rev-vdW-DF2//r2SCAN+rVV10 predicts that the etch reaction CuCl2(s) + CH3COOH(g) → CuCl(CH3COO)(g) + HCl(g) of periodic bulk crystal of CuCl2 [C2/m] (remark: only r2SCAN+rVV10 has a lab check's verdict) has an overall reaction energy per atom removed of 1.65 eV.
r2SCAN on r2SCAN+rVV10 geometries gives an O atom (bonded to C, and to W of the surface) of intact adsorbed RuCpEt(CO)2 on bare W(110) slab (coverage = 0.88/nm2) a net Bader charge of the oxygen atom in the ground state of -1.18 e, a Bader charge on O in the core-hole state, including the charge of the hole of -0.78 e and a gain in QTAIM electron population of the adsorbate due to the core hole (exaggerates the charge transfer) of 0.85.
HSE06 predicts that an As-for-N substitution adjacent to a native Ga interstitial in wurtzite GaN [P63mc, No. 186] (minimum-energy configuration at every charge state) (remark: not checked against measurements) has a trace of the relaxation volume tensor for q = +1, EF at the VBM of 37.9 Å³, a ΔV_rel (q = +1, EF = EC) of 44.0 Å³, a change in formation energy per unit tensile biaxial strain in the (001) plane for charge state +1 with the Fermi level at the valence band maximum of -776 meV/%, a dE_f/dε for uniaxial stress ∥ [100] (ε > 0 in tension, q = +1, EF = E_VBM, min. over orientations) of -309 meV/% and an upper limit over orientations of the formation energy vs. tensile strain slope, uniaxial stress along [100], charge +1, Fermi energy at the valence band edge of -173 meV/%.
HSE06 on r2SCAN geometries gives a Zn atom (bonded to 4 O; 3.63 Å from the defect) at interstitial H (charge -1; as H on metal; nearest metals In at 1.8 Å, In at 1.9 Å, In at 3.0 Å, In at 3.5 Å and Zn at 3.6 Å) in non-crystalline In-Zn oxide of metal composition In:Zn = 5:1 (remark: such values missed their lab check; a learned potential made the glass; usually not the lowest form at this charge; the sign means little, as η is near 1) a ⁶⁷Zn quadrupolar coupling constant C_Q of 14.9 MHz.
RPBE//rev-vdW-DF2 gives Cl loss from adsorbed AlCl3 to give AlCl2* and Cl* on the Al/Ir termination of IrAl(110) after preadsorption of 9.8 F atoms nm⁻² (surface cell area 1.02 nm²) (remark: the layer has a lower arrangement that the search missed; the surface itself rearranges; counts from the reactant's rearranged layer; the search may have missed a lower arrangement of the layer; may include a further rebuilding of the surface; it binds differently on the clean surface; the clean surface's value is doubtful) a change in transition-state energy from the clean surface, with both energies relative to the gas of -0.06 eV.
BEEF-vdW on rev-vdW-DF2 geometries predicts that an ordered monolayer of the carboxylic acid C7H5F9O2 (R-COOH → RCOO* + ½ H2, R = 1H,1H,2H,2H-perfluorohexyl) on adsorbate-free Ni(111) surface (3.21 molecules/nm², 1 per cell) (remark: not checked against measurements) has a SAM formation energy per molecule vs the unfunctionalized surface and gas-phase precursor (negative if exothermic) of -1.12 eV and a Φ_bare of 5.27 eV.
binary-encounter-Bethe (BEB) theory on G0W0 levels//ωB97X-D3(BJ) predicts that gaseous As(iPr)3 (name: triisopropylarsine) (remark: not checked against measurements) has a total electron-impact ionization cross section at 10 eV of 0.570 Å², a total electron-impact ionization cross section at 12 eV of 1.67 Å², a total electron-impact ionization cross section at 15 eV of 5.07 Å², a total electron-impact ionization cross section at 20 eV of 12.4 Å², a total electron-impact ionization cross section at 30 eV of 22.8 Å² and a total electron-impact ionization cross section at 50 eV of 30.7 Å².
r2SCAN predicts that a Si DB backed by three Si atoms near the Si(001)/HfSiO4 interface (0.5 Å into the Si from interface 2, the lower (001) face of Si against HfSiO4, total charge 0, reaction: Si-H → H in one of that atom's back bonds) (remark: one path at one site in one model; the same calculation in HSE06 missed its lab check) has a forward reaction barrier of 1.58 eV, a back-reaction barrier, Eb,rev of 0.13 eV and a reaction energy ΔEr (EFS − EIS) of 1.45 eV.